Computed values

With r2SCAN+rVV10, we obtain for a freestanding (110)-oriented tetragonal Hf0.5Zr0.5O2 (P42/nmc) thin film with a thickness of 6 cation layers (indexed on a 3.6 × 3.6 × 5.2 Å cell, Hf and Zr in alternate planes, with 1 × (O replaced by 2 F) on each face per 26 Å² cell) (remark: not checked against measurements; it may have no barrier to the lower form; only metastable) a separation of cation layers 1 and 2 (layer 1 at the face with the higher vacuum level) of 2.597 Å, a separation of cation layers 2 and 3 (layer 1 at the face with the higher vacuum level) of 2.525 Å, a separation of cation layers 3 and 4 (layer 1 at the face with the higher vacuum level) of 2.545 Å, a separation of cation layers 4 and 5 (layer 1 at the face with the higher vacuum level) of 2.522 Å and a separation of cation layers 5 and 6 (layer 1 at the face with the higher vacuum level) of 2.600 Å.
With r2SCAN+rVV10, we obtain for a vacuum-separated ZrO2 (100) slab containing 6 cation layers and constructed from the monoclinic structure (space group P21/c) (with 2 NH3 taken up on each face per 28 Å² cell) (remark: not checked against measurements) an interlayer separation Δz between cation planes 1 and 2 (plane 1 at the surface, two-face average) of 2.231 Å, an interlayer separation Δz between cation planes 2 and 3 (plane 1 at the surface, two-face average) of 2.806 Å and an interlayer separation Δz between cation planes 3 and 4 (plane 1 at the surface, two-face average) of 2.256 Å.
With r2SCAN+rVV10, we obtain for a freestanding (112)-oriented tetragonal HfO2 (P42/nmc) thin film with a thickness of 8 cation layers (indexed on a 3.6 × 3.6 × 5.2 Å cell, at -1.5% biaxial strain, bare) (remark: not checked against measurements; it may have no barrier to the lower form; only metastable) an interlayer separation Δz between cation planes 1 and 2 (plane 1 at the surface, two-face average) of 1.564 Å, an interlayer separation Δz between cation planes 2 and 3 (plane 1 at the surface, two-face average) of 1.954 Å, an interlayer separation Δz between cation planes 3 and 4 (plane 1 at the surface, two-face average) of 1.862 Å and an interlayer separation Δz between cation planes 4 and 5 (plane 1 at the surface, two-face average) of 1.817 Å.